harmonic transition-state theory on optB88-vdW//rev-vdW-DF2 run on the reaction CHCOH* → CHCO* + H* on Rh(100) (remark: the same calculation in rev-vdW-DF2 missed its lab check on barriers) finished: decadic logarithm of the forward rate coefficient in s⁻¹ at 200 °C = 3.8, decadic logarithm of the forward rate coefficient in s⁻¹ at 300 °C = 5.5, decadic logarithm of the forward rate coefficient in s⁻¹ at 400 °C = 6.7, base-10 logarithm of the per-site reverse rate constant in s⁻¹ at 300 °C and unit coverages = 4.4, log10 of the reactive sticking probability at 300 °C = 0.0
harmonic transition-state theory on RPBE//rev-vdW-DF2 run on the reaction RuCp2* → Ru(Cp)* + (Cp)* on Al-terminated RuAl(100) precovered with 16.1 H per nm², 1.61 nm² cell (remark: the saddle is mainly another motion than the bond's breaking; may be too fast, as any rise to the separated fragments isn't counted) finished: decadic logarithm of the forward rate coefficient in s⁻¹ at 200 °C = -3.9, decadic logarithm of the forward rate coefficient in s⁻¹ at 300 °C = -1.1, decadic logarithm of the forward rate coefficient in s⁻¹ at 400 °C = 0.8
harmonic transition-state theory on optB88-vdW//rev-vdW-DF2 run on surface step Al(acac)(CH₃)₂* → Al(CH₃)₂* + acac* on the ruthenium (101̄1) surface, acac: acetylacetonate (remark: the same calculation in rev-vdW-DF2 missed its lab check on barriers; the path may rise further; only an estimate, as no saddle converged) finished: decadic logarithm of the forward rate coefficient in s⁻¹ at 200 °C = -2.6, decadic logarithm of the forward rate coefficient in s⁻¹ at 300 °C = 0.4, decadic logarithm of the forward rate coefficient in s⁻¹ at 400 °C = 2.5, base-10 logarithm of the per-site reverse rate constant in s⁻¹ at 300 °C and unit coverages = 4.9, log10 of the reactive sticking probability at 300 °C = 0.0
harmonic transition-state theory on r²SCAN+rVV10//rev-vdW-DF2 run on reaction Ir(MeCp)(cod)* → Ir(cod)* + (MeCp)* on Ir(211) precovered with 7.7 O per nm², 1.82 nm² cell, cod: 1,5-cyclooctadiene (remark: the same calculation in rev-vdW-DF2 missed its lab check on clean surfaces' barriers; an adsorbed state may be short-lived; may be too fast, as any rise to the separated fragments isn't counted) finished: decadic logarithm of the forward rate coefficient in s⁻¹ at 200 °C = 12.2, decadic logarithm of the forward rate coefficient in s⁻¹ at 300 °C = 11.9, decadic logarithm of the forward rate coefficient in s⁻¹ at 400 °C = 11.7
harmonic transition-state theory on rev-vdW-DF2 run on reaction CH₃C(CH₃)NCCH₂* → CH₃CCH₃* + CH₂CN* on Al/Cu-terminated η2-CuAl(001) (axes b < c < a) (remark: this method missed its lab check on barriers) finished: decadic logarithm of the forward rate coefficient in s⁻¹ at 200 °C = 1.8, decadic logarithm of the forward rate coefficient in s⁻¹ at 300 °C = 3.7, decadic logarithm of the forward rate coefficient in s⁻¹ at 400 °C = 5.1, base-10 logarithm of the per-site reverse rate constant in s⁻¹ at 300 °C and unit coverages = 1.2
harmonic transition-state theory on RPBE//rev-vdW-DF2 run on SiHI(ads) → SiH(ads) + I(ads) on HfSi(210) (Si termination, b < c < a setting) finished: decadic logarithm of the forward rate coefficient in s⁻¹ at 200 °C = 11.4, decadic logarithm of the forward rate coefficient in s⁻¹ at 300 °C = 11.6, decadic logarithm of the forward rate coefficient in s⁻¹ at 400 °C = 11.7, base-10 logarithm of the per-site reverse rate constant in s⁻¹ at 300 °C and unit coverages = 10.6
harmonic transition-state theory on optB88-vdW//rev-vdW-DF2 run on the reaction Ni(dmap)2* → Ni(dmap)* + dmap* on Ni/Si-terminated NiSi(111) precovered with 10.4 O per nm², 1.54 nm² cell, dmap: 1-dimethylamino-2-propoxide (remark: the same calculation in rev-vdW-DF2 missed its lab check on clean surfaces' barriers; the surface itself rearranges; the layer rearranges into a lower form than its reference; an adsorbed state may be short-lived; the layer has a lower arrangement that the search missed; the barrier may be far too high, as the path may not begin at the reactant's lowest pose; counts from the reactant's rearranged layer; the top may be too high, as its layer is in a higher form than the reactant's; may include a further rebuilding of the surface; a lower path may have been missed) finished: decadic logarithm of the forward rate coefficient in s⁻¹ at 200 °C = -3.3, decadic logarithm of the forward rate coefficient in s⁻¹ at 300 °C = -0.4, decadic logarithm of the forward rate coefficient in s⁻¹ at 400 °C = 1.6
harmonic transition-state theory on r²SCAN+rVV10//rev-vdW-DF2 run on reaction Co(Me-amd)2* + H* → Co(Me-amd)* + HMe-amd* on Co/Si-terminated CoSi2(110), HMe-amd: N,N'-dimethylacetamidine, Me-amd: N,N'-dimethylacetamidinate (remark: the same calculation in rev-vdW-DF2 missed its lab check on barriers; the saddle is only one stage's, and another may be higher; DFT didn't follow the whole path) finished: log10 k_fwd (s⁻¹ per site, unit coverages) at 200 °C = 0.0, log10 k_fwd (s⁻¹ per site, unit coverages) at 300 °C = 2.3, log10 k_fwd (s⁻¹ per site, unit coverages) at 400 °C = 4.0, base-10 logarithm of the per-site reverse rate constant in s⁻¹ at 300 °C and unit coverages = -16.1
harmonic transition-state theory on RPBE//rev-vdW-DF2 run on the reaction Mo((CH3)3CN)2(N(CH3)2)2* → Mo((CH3)3CN)(N(CH3)2)2* + (CH3)3CN* on Mo(110) precovered with 9.1 CO per nm², 1.75 nm² cell (remark: the barrier may be far too high, as the path may not begin at the reactant's lowest pose; the layer rearranges into a higher form than its reference, and a lower one may exist; only an estimate, as no saddle converged; may be too fast, as any rise to the separated fragments isn't counted; the reactant is unbound in this method, so this means little) finished: decadic logarithm of the forward rate coefficient in s⁻¹ at 200 °C = -57.9, decadic logarithm of the forward rate coefficient in s⁻¹ at 300 °C = -46.2, decadic logarithm of the forward rate coefficient in s⁻¹ at 400 °C = -38.0
harmonic transition-state theory on rev-vdW-DF2 run on the reaction SiH3N(CH3)2* → SiH2N(CH3)2* + H* on Si-terminated IrSi(011) (axes b < a < c) precovered with 2.5 CH2CHCH2 per nm², 1.57 nm² cell (remark: this method missed its lab check on clean surfaces' barriers; the layer rearranges into a higher form than its reference, and a lower one may exist; it may split as it lands; may be too fast, as any rise to the separated fragments isn't counted) finished: decadic logarithm of the forward rate coefficient in s⁻¹ at 200 °C = 11.3, decadic logarithm of the forward rate coefficient in s⁻¹ at 300 °C = 11.4, decadic logarithm of the forward rate coefficient in s⁻¹ at 400 °C = 11.5
harmonic transition-state theory on r²SCAN+rVV10//rev-vdW-DF2 run on dissociation of adsorbed SiH₂CH₃ into adsorbed CH₃ and SiH₂ on the (110) surface of tetragonal MoSi₂, Mo/Si-terminated (remark: the same calculation in rev-vdW-DF2 missed its lab check on barriers) finished: decadic logarithm of the forward rate coefficient in s⁻¹ at 200 °C = 1.1, decadic logarithm of the forward rate coefficient in s⁻¹ at 300 °C = 3.2, decadic logarithm of the forward rate coefficient in s⁻¹ at 400 °C = 4.6, base-10 logarithm of the per-site reverse rate constant in s⁻¹ at 300 °C and unit coverages = 4.7
harmonic transition-state theory on r²SCAN+rVV10//rev-vdW-DF2 run on the reaction Ti(C6H6)2* → Ti(cyclo[CCHCHCHCHCH])(C6H6)* + H* on Si-terminated C54-TiSi2(111) precovered with 7.7 CH3 per nm², 1.82 nm² cell (remark: the same calculation in rev-vdW-DF2 missed its lab check on clean surfaces' barriers; the surface itself rearranges; the layer rearranges into a higher form than its reference, and a lower one may exist; the barrier may be too low, as DFT didn't follow the whole path; may be too fast, as any rise to the separated fragments isn't counted) finished: decadic logarithm of the forward rate coefficient in s⁻¹ at 200 °C = -12.9, decadic logarithm of the forward rate coefficient in s⁻¹ at 300 °C = -8.7, decadic logarithm of the forward rate coefficient in s⁻¹ at 400 °C = -5.8, common logarithm of the reaction probability per surface collision from the gas phase at 300 °C, layer blocking not included = -20.6
harmonic transition-state theory on optB88-vdW//rev-vdW-DF2 run on reaction ZrI₄* + AlH₃* → AlH₃I* + ZrI₃* on Al-terminated D023-ZrAl₃(110) (remark: the same calculation in rev-vdW-DF2 missed its lab check on barriers) finished: log10 k_fwd (s⁻¹ per site, unit coverages) at 200 °C = 4.1, log10 k_fwd (s⁻¹ per site, unit coverages) at 300 °C = 5.5, log10 k_fwd (s⁻¹ per site, unit coverages) at 400 °C = 6.5, base-10 logarithm of the per-site reverse rate constant in s⁻¹ at 300 °C and unit coverages = 8.8
harmonic transition-state theory on r²SCAN+rVV10//rev-vdW-DF2 run on CH₃F* dissociation to CH₃* + F* on the HfN(100) surface exposing both Hf and N (remark: the same calculation in rev-vdW-DF2 missed its lab check on barriers; a structure isn't fully relaxed) finished: decadic logarithm of the forward rate coefficient in s⁻¹ at 200 °C = 10.7, decadic logarithm of the forward rate coefficient in s⁻¹ at 300 °C = 11.2, decadic logarithm of the forward rate coefficient in s⁻¹ at 400 °C = 11.5, base-10 logarithm of the per-site reverse rate constant in s⁻¹ at 300 °C and unit coverages = -20.9, log10 of the reactive sticking probability at 300 °C = 0.0
harmonic transition-state theory on optB88-vdW//rev-vdW-DF2 run on dissociation of adsorbed SiH₃Cl into SiH₂Cl* and H* on the Ru/Si-terminated (110) surface of CsCl-type RuSi at a Cl precoverage of 7.2 nm⁻², 0.97 nm² cell (remark: the same calculation in rev-vdW-DF2 missed its lab check on clean surfaces' barriers; the layer rearranges into a higher form than its reference, and a lower one may exist; the surface itself rearranges) finished: decadic logarithm of the forward rate coefficient in s⁻¹ at 200 °C = 10.5, decadic logarithm of the forward rate coefficient in s⁻¹ at 300 °C = 11.0, decadic logarithm of the forward rate coefficient in s⁻¹ at 400 °C = 11.3
harmonic transition-state theory on rev-vdW-DF2 run on reaction ZrCp2Cl2* → ZrCpCl2* + (Cp)* on Si-terminated ZrSi2(021) (axes c < a < b) (remark: this method missed its lab check on barriers; the barrier may be far too high, as the path may not begin at the reactant's lowest pose; the saddle is mainly another motion than the bond's breaking) finished: decadic logarithm of the forward rate coefficient in s⁻¹ at 200 °C = 3.1, decadic logarithm of the forward rate coefficient in s⁻¹ at 300 °C = 4.8, decadic logarithm of the forward rate coefficient in s⁻¹ at 400 °C = 6.0, base-10 logarithm of the per-site reverse rate constant in s⁻¹ at 300 °C and unit coverages = -3.8, log10 of the reactive sticking probability at 300 °C = -4.2
harmonic transition-state theory on rev-vdW-DF2 run on reaction Al(Cp)* → Al* + (Cp)* on Al-terminated Ni2Al3(10-11) (remark: this method missed its lab check on barriers) finished: decadic logarithm of the forward rate coefficient in s⁻¹ at 200 °C = 9.8, decadic logarithm of the forward rate coefficient in s⁻¹ at 300 °C = 10.1, decadic logarithm of the forward rate coefficient in s⁻¹ at 400 °C = 10.4, base-10 logarithm of the per-site reverse rate constant in s⁻¹ at 300 °C and unit coverages = 4.5, log10 of the reactive sticking probability at 300 °C = 0.0
harmonic transition-state theory on RPBE//rev-vdW-DF2 run on the reaction CH3NCCH* → CH2NCCH* + H* on Al/Cu-terminated θ-CuAl2(101) finished: decadic logarithm of the forward rate coefficient in s⁻¹ at 200 °C = 2.8, decadic logarithm of the forward rate coefficient in s⁻¹ at 300 °C = 4.6, decadic logarithm of the forward rate coefficient in s⁻¹ at 400 °C = 5.8, base-10 logarithm of the per-site reverse rate constant in s⁻¹ at 300 °C and unit coverages = 7.4
harmonic transition-state theory on rev-vdW-DF2 run on loss of one H from AlH₂(N(CH₃)₂)* to form AlH(N(CH₃)₂)* and H* on Al-terminated NiAl(100) (remark: this method missed its lab check on barriers) finished: decadic logarithm of the forward rate coefficient in s⁻¹ at 200 °C = 9.6, decadic logarithm of the forward rate coefficient in s⁻¹ at 300 °C = 10.3, decadic logarithm of the forward rate coefficient in s⁻¹ at 400 °C = 10.8, base-10 logarithm of the per-site reverse rate constant in s⁻¹ at 300 °C and unit coverages = 10.2, log10 of the reactive sticking probability at 300 °C = 0.0
harmonic transition-state theory on RPBE//rev-vdW-DF2 run on the reaction SiH4* → SiH3* + H* on Si-terminated tetragonal WSi2(112) precovered with 14.5 O per nm², 1.24 nm² cell (remark: the surface itself rearranges; the layer has a lower arrangement that the search missed; the barrier may be too high, as the path starts above the reactants' lowest state; the layer rearranges into a higher form than its reference, and a lower one may exist; may include a further rebuilding of the surface; the reactant is unbound in this method, so this means little) finished: decadic logarithm of the forward rate coefficient in s⁻¹ at 200 °C = -14.3, decadic logarithm of the forward rate coefficient in s⁻¹ at 300 °C = -9.7, decadic logarithm of the forward rate coefficient in s⁻¹ at 400 °C = -6.5
harmonic transition-state theory on rev-vdW-DF2 run on splitting of Ta((CH₃)₃CNH₂)(NH) into Ta(NH) and (CH₃)₃CNH₂ (all species adsorbed) on nitrogen-terminated epsilon-TaN(101̄1) (remark: this method missed its lab check on barriers) finished: decadic logarithm of the forward rate coefficient in s⁻¹ at 200 °C = 0.9, decadic logarithm of the forward rate coefficient in s⁻¹ at 300 °C = 3.2, decadic logarithm of the forward rate coefficient in s⁻¹ at 400 °C = 4.7, base-10 logarithm of the per-site reverse rate constant in s⁻¹ at 300 °C and unit coverages = 1.4